* cubic zinc sulfide, nickel interstitial migration, path: the lowest for long-range travel, charge 0: DFT (r2SCAN) (remark: not checked against measurements) migration barrier at a hydrostatic volume change of -1.5% 0.702 eV, migration barrier at a hydrostatic volume change of +1.5% 0.695 eV, migration barrier at -2% biaxial strain in the (001) plane in the most favourable orientation 0.693 eV, migration barrier at +2% biaxial strain in the (001) plane in the most favourable orientation 0.680 eV, migration barrier at -1% strain under uniaxial stress along [110] in the most favourable orientation 0.685 eV, migration barrier at +1% strain under uniaxial stress along [110] in the most favourable orientation 0.686 eV
* alpha-quartz GeO2 (space group P3121), Cl migration by the interstitial mechanism, path: the lowest for long-range travel along one line, charge -1: DFT (r2SCAN) (remark: a rival form or path lies close; not checked against measurements) migration barrier at a hydrostatic volume change of -1.5% 0.153 eV, migration barrier at a hydrostatic volume change of +1.5% 0.142 eV, migration barrier at -2% biaxial strain in the (001) plane 0.161 eV, migration barrier at +2% biaxial strain in the (001) plane 0.139 eV, migration barrier at -1% strain under uniaxial stress along [100] in the most favourable orientation 0.135 eV, migration barrier at +1% strain under uniaxial stress along [100] in the most favourable orientation 0.129 eV
* zinc-blende gallium phosphide, palladium interstitial migration, path: the lowest for long-range travel, charge 0: DFT (r2SCAN) (remark: not checked against measurements) migration barrier at a hydrostatic volume change of -1.5% 0.419 eV, migration barrier at a hydrostatic volume change of +1.5% 0.371 eV, migration barrier at -2% biaxial strain in the (001) plane in the most favourable orientation 0.418 eV, migration barrier at +2% biaxial strain in the (001) plane in the most favourable orientation 0.343 eV, migration barrier at -1% strain under uniaxial stress along [110] in the most favourable orientation 0.388 eV, migration barrier at +1% strain under uniaxial stress along [110] in the most favourable orientation 0.375 eV
* rock-salt tantalum carbide (space group Fm-3m), diffusion of the Cu_{Ta}-V_{Ta} complex, path: the lowest for long-range travel: DFT (PBEsol) (remark: a rival form or path lies close; not checked against measurements) migration barrier at a hydrostatic volume change of -1.5% 4.449 eV, migration barrier at a hydrostatic volume change of +1.5% 4.000 eV, migration barrier at -2% biaxial strain in the (001) plane in the most favourable orientation 4.639 eV, migration barrier at -1% strain under uniaxial stress along [100] in the most favourable orientation 4.330 eV, migration barrier at +1% strain under uniaxial stress along [100] in the most favourable orientation 4.130 eV
* theta-Al2O3 (space group C2/m), S migration by the vacancy mechanism, path: the lowest for long-range travel along one line, on O's site, paired with a vacancy of O, charge +2: DFT (r2SCAN) (remark: a rival form or path lies close; not checked against measurements) migration barrier at a hydrostatic volume change of -1.5% 2.146 eV, migration barrier at a hydrostatic volume change of +1.5% 2.311 eV, migration barrier at -2% biaxial strain in the (001) plane 1.881 eV, migration barrier at +2% biaxial strain in the (001) plane 2.667 eV, migration barrier at -1% strain under uniaxial stress along [100] 2.003 eV, migration barrier at +1% strain under uniaxial stress along [100] 2.463 eV
* bixbyite scandium oxide, lanthanum interstitial migration, path: the lowest for long-range travel, charge +3: DFT (r2SCAN) (remark: a rival form or path lies close; not checked against measurements) migration barrier at a hydrostatic volume change of -1.5% 2.817 eV, migration barrier at a hydrostatic volume change of +1.5% 2.580 eV, migration barrier at +2% biaxial strain in the (001) plane in the most favourable orientation 2.334 eV, migration barrier at -1% strain under uniaxial stress along [110] in the most favourable orientation 2.680 eV, migration barrier at +1% strain under uniaxial stress along [110] in the most favourable orientation 2.629 eV
* fcc nickel, diffusion of the Ag_{Ni}-V_{Ni} complex, path: the lowest for long-range travel: RPBE (remark: this method missed its lab check) migration barrier at a hydrostatic volume change of -1.5% 1.141 eV, migration barrier at a hydrostatic volume change of +1.5% 1.078 eV, migration barrier at -2% biaxial strain in the (111) plane in the most favourable orientation 1.158 eV, migration barrier at +2% biaxial strain in the (111) plane in the most favourable orientation 1.057 eV, migration barrier at -1% strain under uniaxial stress along [100] in the most favourable orientation 1.075 eV, migration barrier at +1% strain under uniaxial stress along [100] in the most favourable orientation 1.049 eV
* disilicon dinitride oxide (space group Cmc2_1), tungsten interstitial migration, path: the lowest for long-range travel along one line, charge +2: DFT (r2SCAN) (remark: a change of spin could lower the barrier; a rival form or path lies close; the supercell may bias an open shell's anisotropy; a doubtful electronic state; not checked against measurements) migration barrier at a hydrostatic volume change of -1.5% 1.032 eV, migration barrier at a hydrostatic volume change of +1.5% 0.925 eV, migration barrier at +2% biaxial strain in the (001) plane 0.804 eV, migration barrier at -1% strain under uniaxial stress along [100] 0.989 eV, migration barrier at +1% strain under uniaxial stress along [100] 0.960 eV
* hexagonal lanthanum oxide, tantalum interstitial migration, path: the lowest for long-range travel within one plane, charge +2: DFT (r2SCAN) (remark: a rival form or path lies close; the supercell may bias an open shell's anisotropy; a doubtful electronic state; not checked against measurements) migration barrier at a hydrostatic volume change of -1.5% 2.387 eV, migration barrier at a hydrostatic volume change of +1.5% 2.037 eV, migration barrier at +2% biaxial strain in the (001) plane 2.019 eV, migration barrier at -1% strain under uniaxial stress along [100] in the most favourable orientation 2.185 eV, migration barrier at +1% strain under uniaxial stress along [100] in the most favourable orientation 2.150 eV